Crystal, Symmetry, System, Method, Remark, Surface energy σ [J/m²], observed
(10-11)-oriented ordered MgTe0.5Se0.5 surface, "P6_3/mmc, no. 194", -, r2SCAN+rVV10, -, 0.6, -
SiC, P63/mmc, (10-12) surface, r2SCAN, may be polar, 2.6, "SiC (hexagonal, P63mc): mean surface energy 3 J/m²"
(100)-oriented Sr2SnO4 surface, "P4_2/ncm, no. 138", -, r2SCAN, -, 1.1, -
InSi2P, Pmm2, (031) surface, r2SCAN+rVV10, may be polar, 1.2, -
(B3P4H16)(BF4), "P2_1/m, no. 11", (101)-oriented surface, r2SCAN+rVV10, perhaps lowered by a distortion, 0.2, -
Bi4CoRh3Te4, R3, "(3-2-12) surface, no spin", r2SCAN+rVV10, may be polar, 1.1, -
(001)-oriented BaAg2SiTe4 surface, "I-42m, no. 121", -, r2SCAN+rVV10, -, 0.4, -
Cs2WOF6, Cc, (10-1) surface, r2SCAN, -, 0.1, -